DFT results

1. NbW3S7Se [Cm], As substituting for S (site 4 of 7), 1 in 14: rev-vdW-DF2 (remark: doubtful: it includes the strain energy of another functional's geometry) substitution energy 2.34 eV
2. BaPt2Ga2 [I4/mmm], Sr substituting for Ba, 1 in 5: r²SCAN D(E) averaged from about 0.4 eV below to about 0.4 eV above E_F 0.497 states/eV per atom
3. LiHTe [Pmc2₁], (1 1 0) slab, d_slab = 7.4 Å: GGA-PBEsol E_surf 0.16 J/m^2
4. TaNb₂W₈ [C2/m]: MACE-MPA-0 (machine-learned potential) formation energy -0.07 eV/atom
5. Ni₃Si₄ [R3̄m], (112̄0) slab, d_slab = 5.4 Å: r²SCAN average nearest-neighbor distance ⟨d_NN⟩ 2.251 Å, height difference between the highest and lowest nuclei in the film 3.792 Å, smallest interatomic separation 2.224 Å
6. Ta4GeSi [P4/mcc]: HSE (remark: doubtful: it includes the strain energy of another functional's geometry) formation energy -0.54 eV/atom
7. BaNiSb [P2₁3], (0 0 1) slab, d_slab = 10.2 Å: r²SCAN work function Φ 3.03 eV
8. CuBiHfS4 [Imma], neutral S interstitial, 28-atom cell: HSE computed widest band gap in the vicinity of the Fermi level 1.257 eV, computed energy of the lowest unoccupied state relative to the highest occupied state 1.257 eV
9. C49 TiSi2 [Cmcm]: HSE12s computed energy gap 0.00 eV [measured: band gap 0 eV (C49, metallic, no gap)]
10. Pt₃NiSe₈ [R3̄m]: r²SCAN D(E) averaged from about 0.4 eV below to about 0.4 eV above E_F 0.188 states/eV per atom
11. Cr₈N [P4₂/mnm]: SevenNet-l3i5 (machine-learned potential) (remark: without LO-TO splitting) highest-frequency Γ mode without LO–TO splitting 851 1/cm
12. MgCd₂Zn₃S₆ [P31m], (101̄0) slab, d_slab = 5.9 Å: HSE computed lowest direct band-gap energy E_dir 3.589 eV
13. Ba₃La₄O₉ [R3], P-on-O substitution (site 3 of 3), 1-in-18 replacement: HSE substitution energy 5.02 eV
14. MgIn2Se4 [I-4], Ge substituting for In (site 1 of 2), 1 in 10: MGGAC total magnetization of the cell 0.993 μB, highest spin moment of any atom 0.176 μB
15. BaCuAs [P2₁3], neutral Ba self-interstitial, 24-atom simulation cell, with respect to the elemental phases: WC (remark: doubtful: it includes the strain energy of another functional's geometry) defect formation enthalpy ΔH_f 3.32 eV
16. SrCa₅O₆ [C2/m]: GGA-PBEsol isotropic aggregate V_S 4.453 km/s, Debye temperature from elastic constants 607.6 K
17. Fe₃Ge₂ [R3̄m], (101̄1) slab, d_slab = 16.7 Å: r²SCAN (remark: doubtful) work function Φ 4.65 eV
18. In3GaSe3S [Pmc21], sheet, 2 layers: DFT-LDA electron affinity 4.92 eV
19. BaCaCdSb2 [Cmc21]: r²SCAN cell parameter a 4.754 Å, b-axis lattice constant 18.82 Å, unit-cell parameter c 7.481 Å
20. Ga₆AlAs₇ [R3], neutral Ga vacancy (site 2 of 2), 42-atom simulation cell, with respect to the elemental phases: r2SCAN+rVV10 (remark: doubtful: it includes the strain energy of another functional's geometry) defect formation enthalpy ΔH_f 3.76 eV
21. Co₃Pt₄Ni₂ [C2/m]: HSE net magnetization 1.07 Bohr magnetons per atom
22. Zr₆Ti₃VAg₂ [I4mm]: GGA-PBEsol calculated density 6.931 g/cm³, average nearest-neighbor distance ⟨d_NN⟩ 2.928 Å, cell parameter a 4.382 Å, unit-cell parameter c 23.90 Å, mean Ti–neighbor distance (12 nearest neighbors) 2.998 Å, mean V–neighbor distance (12 nearest neighbors) 2.957 Å
23. Nb₂TiMoC₄ [I4̄m2]: GGA-PBEsol D(E) averaged from about 0.2 eV below to about 0.2 eV above E_F 0.400 states/eV per atom, isotropic shear modulus μ (Hill approximation) 210.7 GPa, polycrystalline Young's modulus (Hill) 518.1 GPa, C11 692.3 GPa, C12 134.6 GPa, C13 129.7 GPa
24. Ag2AsOF5 [Imm2], S substituting for O, 1 in 4: HSE cell parameter a 6.340 Å, b-axis lattice constant 8.020 Å, unit-cell parameter c 6.690 Å, mean shortest interatomic distance from the doping site 2.181 Å, volume change per atom 4.720 %